At the DFT-r2SCAN level, the (110) APB in CuPd (space group Pm-3m, #221) (1/2[1-11] shift, after a sideways translation away from the ideal geometry) (remark: this method missed its lab check) shows a fault energy of 152 mJ/m². According to LDA on r2SCAN geometries, the (0001) intrinsic stacking fault with ...ABABCACA... stacking in zinc(II) oxide (space group P63mc, #186) (ε_zz = +3% (z ∥ plane normal), enthalpy at the corresponding fixed σ_zz) (remark: not checked against measurements) has a fault energy of 41.9 mJ/m². At the HSE06 on r2SCAN geometries level, the (110) APB in cadmium telluride (space group F-43m, #216) (offset in-plane from the ideal structure, biaxially tensile-strained by 2% parallel to the plane) (remark: not checked against measurements) shows a fault energy of 946 mJ/m². At the DFT-r2SCAN level, the (111) lamella of four hexagonal-stacked layers in boron phosphide (space group F-43m, #216) (upper and lower faces combined) (remark: not checked against measurements) shows a fault energy of 182 mJ/m² and a fault energy before relaxation of 210 mJ/m². According to PBEsol on r2SCAN geometries, the intrinsic stacking fault on (111) in Al (space group Fm-3m) has a fault energy of 128 mJ/m². According to DFT-r2SCAN, the three-layer twin on (111) in carbon (space group Fd-3m, #227) (upper and lower faces combined) (remark: not checked against measurements) has a fault energy of 245 mJ/m² and a fault energy before relaxation of 298 mJ/m². According to HSE06 on r2SCAN geometries, the twin-like I3 (T2) stacking fault on (0001) planes in indium(III) nitride (space group P63mc, #186) (remark: not checked against measurements) has a fault energy of 101 mJ/m². According to DFT-r2SCAN, the (111) lamella of four hexagonal-stacked layers in zinc(II) sulfide (space group F-43m, #216) (upper and lower faces combined) (remark: not checked against measurements) has a fault energy of 25.4 mJ/m² and a fault energy before relaxation of 26.2 mJ/m². According to LDA on r2SCAN geometries, the (110) APB in gallium(III) arsenide (space group F-43m, #216) (after lateral sliding from ideal registry, at −3% strain along the plane normal, accounting for work done against the constant load) (remark: not checked against measurements) has a fault energy of 450 mJ/m². According to PBEsol on r2SCAN geometries, the (3,3) stacking fault on (0001) in silicon carbide (space group P63mc, #186) (4H polytype, Zhdanov notation read towards the Si face) (remark: not checked against measurements) has a fault energy of 5.1 mJ/m². At the PBEsol on r2SCAN geometries level, the I1 stacking fault on (0001) in GaP (space group P63mc) (remark: not checked against measurements) shows a fault energy of -24.4 mJ/m². According to RPBE on r2SCAN geometries, the superlattice intrinsic stacking fault on the (111) plane of Cu3Au (space group Pm-3m, #221) (1/3[-1-12] translation across the fault plane) (remark: the same calculation in r2SCAN missed its lab check) has a fault energy of 48.3 mJ/m².